F on O's site in amorphous In-Zn oxide (In:Zn = 1:3), at an O site originally bonded to Zn at 1.92 Å, Zn at 2.15 Å, In at 2.17 Å, In at 2.43 Å, Fermi level at the conduction band minimum, against ½F2 and ½O2; HSE06 (remark: a learned potential made the glass; not checked against measurements; one site in one model); formation energy (charge +1) -1.27 eV
the reaction Ru(PhEt)(chd)* + O* → Ru(cyclo[CH2CHCHCHCHCH])(PhEt)* + OH* on Ru(0001), PhEt: ethylbenzene, chd: 1,3-cyclohexadiene; r2SCAN+rVV10//rev-vdW-DF2 (remark: the same calculation in rev-vdW-DF2 missed its lab check); activation barrier from the separately adsorbed reactants 2.18 eV
monoclinic HfO<sub>2</sub> (P2<sub>1</sub>/c), Co replacing Hf, charge 0, spin 5/2, about C1 symmetry, nucleus: O with 2 Hf at 2.01 to 2.02 Å and 1 Co at 2.06 Å, 2.06 Å from the atom with the most spin; r2SCAN on HSE06 geometries (remark: a lower, rearranged state exists; in a test radical the isotropic part was over 25% off the all-electron value); isotropic ¹⁷O hyperfine coupling a -11.8 MHz; axial ¹⁷O hyperfine coupling b (A∥ = a + 2b) -4.82 MHz
a-InGaZnO<sub>4</sub>, Ga atom (with a share of the trapped electrons; neighbours O at 1.84, 1.88 and 1.89 Å; nearest metal In at 2.63 Å; 2.2 Å from the defect) at an O vacancy holding one H (charge -1; as H on metal; the missing O was bonded to 1 In and 3 Ga; nearest metals Ga at 2.0 Å, Ga at 2.2 Å, Ga at 2.5 Å, In at 2.5 Å and In at 2.9 Å); LAK on r2SCAN geometries (remark: such values missed their lab check; a learned potential made the glass; metals trap two of the electrons, and in HSE06 such forms are almost never as stable as charge +1); quadrupole coupling C_Q of ⁷¹Ga -14.7 MHz; field-gradient asymmetry η 0.27
wurtzite Al0.75Sc0.25N with P on 2.08% of the anion sites, stress-free, one quasi-random Al36Sc12PN47 cell, single domain; LDA (remark: not checked against measurements); piezoelectric constant e33 2.44 C/m²; piezoelectric constant e31 -0.75 C/m²; piezoelectric constant e15 -0.28 C/m²; piezoelectric constant e31,f of a clamped film -2.13 C/m²
a-SiO<sub>2</sub> with a free-OH surface coverage of 1.4 groups/nm², etch step (*O)3Si(OH) + HCl(g) → (*O)2SiCl(OH) + *OH (HCl breaking the Si-O back bond), Si site with initial Si-O bond lengths of 1.62, 1.64, 1.64 and 1.66 Å, cleavage of the 1.66 Å bond, 1.45 nm² surface cell; transition-state theory on HSE06-D3(BJ)//r2SCAN+rVV10 (remark: r2SCAN+rVV10 missed its lab check on barriers; one patch of a glass that a learned potential made; one site of one small amorphous model; other bonds change too; the surface is metastable, as it has a lower form); log10 of the rate of crossing the barrier in s⁻¹ (from the gas at 1 Torr, per free site, 25 °C) -11.8; log10 of the rate of crossing the barrier in s⁻¹ (from the gas at 1 Torr, per free site, 250 °C) -5.9; log10 of the rate of crossing the barrier in s⁻¹ (from the gas at 1 Torr, per free site, 600 °C) -2.7; log10 of the rate constant of crossing the barrier in s⁻¹ (from the adsorbed state, 25 °C) -9.3; log10 of the rate constant of crossing the barrier in s⁻¹ (from the adsorbed state, 250 °C) -0.1; log10 of the rate constant of crossing the barrier in s⁻¹ (from the adsorbed state, 600 °C) 4.7
single K atom on freestanding 1H-MoS<sub>2</sub> monolayer with an S divacancy formed by removing the top and bottom S atoms of one column; RPBE on r2SCAN+rVV10 geometries (remark: not checked against measurements); barrier to pass through the sheet from where it lands 8.18 eV
F_O defect in a-Ga-Zn-O (Ga/Zn = 1/5), parent site O, CN = 4: Ga (1.82 Å), Zn (1.94, 2.07, 2.11 Å); DD-PBE0 (remark: a learned potential made the glass; not checked against measurements; one site in one model); reaction energy of filling the O vacancy (negative if favourable) (from ½F2, charge 0 when empty and +1 when filled, Fermi level at the conduction band minimum) -3.47 eV; reaction energy of filling the O vacancy (negative if favourable) (from ½F2, charge +2 when empty and +1 when filled, Fermi level at the conduction band minimum) -5.21 eV